Calculated properties

When an O atom (bonded to 2 Ga and 1 Zn at 1.81 to 2.09 Å) in amorphous InGaZnO4 of low density (5.24 g/cm³) (defect-free, quenched sample 1) is calculated with r2SCAN with semicore states (remark: such values missed their lab check; a learned potential made the glass), the ¹⁷O quadrupole coupling constant (C_Q) is 5.38 MHz.